{"compound": "HfZrNbN3", "space_group": "P-3m1", "method": "hybrid DFT (HSE06)", "calculated VBM–CBM gap [eV]": 0.0}
{"compound": "NbTa3", "space_group": "Cmmm", "method": "SevenNet-l3i5 (machine-learned potential)", "E_form [eV atom⁻¹]": 0.0}
{"compound": "NbSe₂ (niobium(IV) selenide)", "system": "free-standing 2D crystal", "method": "DFT (PBE)", "remark": "without LO-TO splitting", "highest optical phonon frequency at Γ [1/cm]": 285}
{"compound": "Cd₃ZnS₄ (cadmium zinc sulfide)", "space_group": "P4̄3m, #215", "system": "+3% [001]/[110] shear strain", "method": "HSE06@PBE", "calculated VBM–CBM gap [eV]": 2.3}
{"compound": "SbTaO4", "space_group": "Cmmm", "method": "DFT (PBEsol)", "K0 [GPa]": 162}
{"compound": "SrHg₂SnO₅ (strontium mercury tin oxide)", "space_group": "P3m1, #156", "method": "PBE+D3(BJ)", "mean atomic volume [A^3/atom]": 14}
{"compound": "RbLaAu4O8", "space_group": "I-4", "method": "MACE-MPA-0 (machine-learned potential)", "elastic tensor component C44 [GPa]": 36.56, "Voigt-Reuss-Hill Poisson ratio ν_VRH": 0.333, "longitudinal sound velocity vl (polycrystalline) [km/s]": 3.852, "polycrystalline shear wave velocity [km/s]": 1.929, "elastic-constant Debye temperature TD [K]": 260.4}
{"compound": "LiMg₆GaO₈ (lithium magnesium gallium oxide)", "space_group": "P4/mmm, #123", "system": "+1% uniaxial strain parallel to [110]", "method": "DFT (PBE)", "effective mass of electrons [m₀]": 0.42}
{"compound": "Pb₃Ge₅ (lead germanide)", "space_group": "P3m1, #156", "system": "constrained to the Sn₃Ge₅ lattice", "method": "MS2", "N(E) within ~0.2 eV of EF [states/eV per atom]": 0.125}
{"compound": "intermetallic In₂PtBi₂", "space_group": "C2/c, #15", "system": "under biaxial strain of +2.4% in the (001) plane", "method": "DFT (PBE)", "E(ε) − E(0) [meV per atom]": 7.247, "avg. in-plane stress (+ = tension) [GPa]": 1.508}
{"compound": "ClGa₂Sb", "space_group": "P6̄m2, #187", "method": "rev-vdW-DF2", "a [Å]": 3.660, "length of lattice vector c [Å]": 19.75, "ρ [g/cm³]": 4.301, "average nearest-neighbor distance [Å]": 2.621}
{"compound": "BaSrTi2O6", "space_group": "P4/mmm", "system": "at 3 GPa", "method": "SevenNet-l3i5 (machine-learned potential)", "mean atomic volume [A^3/atom]": 12}